With HSE, we obtain for a (10-10) slab of BaY2S3 (#164) (d_slab = 6.9 Å) a theoretical band gap of 0.00 eV. In the lab, bulk Rh2O3 (corundum, R-3c) shows an optical gap of 1.22 eV (298 K, indirect, reflectance). With r²SCAN, we obtain for a (010) slab of Rh2O3(II) (d_slab = 10.3 Å) a theoretical band gap of 0.00 eV. With r²SCAN, we obtain for the (010) surface of NaGaO2 (Pna21) (7.2 Å film) an electron affinity of 3.04 eV. Calculations on a (100) slab of TiNi5Cu2 (#139) (d_slab = 3.6 Å) with DFT-LDA yield a theoretical band gap of 0.00 eV. Calculations on the point defect Nb_{Ru} in B2 TiRu (#221) (doped with 6.25% niobium) with r²SCAN yield a density of states within about 0.4 eV of the Fermi level of 0.415 states/eV per atom. With r²SCAN, we obtain for a (010) slab of LiCNS (#62) (d_slab = 5.4 Å) (remark: doubtful: the cells may differ in a second way, such as a distortion that only some of them made, so their differences needn't come from the stated change) an ionization energy of 6.72 eV. With HSE, we obtain for the point defect V_{Pt}^{0} in Y5Co2Pt (#69) (32-atom simulation cell, with respect to the elemental phases) (remark: doubtful: it includes the strain energy of another functional's geometry) a defect formation energy of 4.01 eV. With r²SCAN, we obtain for the (001) surface of CuCo2As2O8 (P-1) (6.2 Å film) a net moment of 0.54 μB/atom. With HSE, we obtain for the (110) surface of PbSn2S2Se (Cmc21) (17.0 Å film) (remark: doubtful: the cells may differ in a second way, such as a distortion that only some of them made, so their differences needn't come from the stated change) a surface energy of -0.02 J/m2. With WC, we obtain for Ga3AlP2As2 (#42) a theoretical band gap of 1.15 eV. Calculations on InAl4Sb5 (I-4) with PET-OMat-S (machine-learned potential) yield a shear modulus (Hill average) of 25.62 GPa, a Young's modulus (Hill average) of 64.77 GPa, an elastic constant C11 of 74.42 GPa, an elastic constant C12 of 28.41 GPa, an elastic constant C13 of 34.20 GPa and an elastic constant C33 of 68.91 GPa. Calculations on a (010) slab of SrMgSn (#62) (d_slab = 9.7 Å) with GGA-PBEsol yield a work function of 3.15 eV.